DFT results

r2SCAN with semicore states predicts that an O atom (bonded to 1 In, 1 Ga and 2 Zn at 1.94 to 2.17 Å) in InGaZnO4 in a low-density amorphous state at 5.53 g/cm³ (defect-free, quenched sample 3) (remark: such values missed their lab check; a learned potential made the glass; the sign means little, as η is near 1) has a ¹⁷O C_Q of 2.29 MHz.